Computed values

We ran r2SCAN meta-GGA on orthorhombic Zn2BeS3(010) surface (No. 44) (5.5 Å film) and found that its surface energy is 0.6 J/m².
When monoclinic AlAu8(100) surface (No. 12) (17.6 Å film) is calculated with vdW-DF3-opt2 (remark: doubtful: it includes the strain energy of another functional's geometry), the surface energy is 1.2 J/m².
We ran r²SCAN+rVV10 on an Ir-for-Ru substitution (Ir(Ru)) in orthorhombic CuAgRuO4 (No. 74) (1 in 4) and found that its density of states within about 0.4 eV of the Fermi level is 0.284 states/eV per atom, its spin polarisation near the Fermi level is -7.29 %, its net spin moment of the cell is 6.896 μB and its largest spin moment on one atom is 1.577 μB.
We ran HSE06+D3(BJ) on Sn substituting for In (4-fold site) in In3AlSe6 (Cm) (1 in 12) (remark: doubtful: it includes the strain energy of another functional's geometry) and found that its substitution energy is 0.5 eV.
We ran PET-OMat-S (machine-learned potential) on monoclinic Fe5VS8 (No. 6) and found that its bulk modulus is 53 GPa.
When the (110) surface of ScNbCo2 (P4/mmm) (6.4 Å film) is calculated with PBEsol+DMFT, the largest lasting moment of a d shell in the paramagnet is 0.359 μB, the largest instantaneous moment of a d shell is 1.786 μB and the mass enhancement of the quasiparticles is 1.404.
We ran PET-OMat-S (machine-learned potential) on trigonal FeNaO6I (No. 149) and found that its volume is 14 Å³ per atom.
When a neutral interstitial He atom (He(i)) in tetragonal Al5Ni2Ti (No. 139) (32-atom cell, from the pure elements) is calculated with PET-OMAD-S (machine-learned potential), the defect formation energy is 4.5 eV.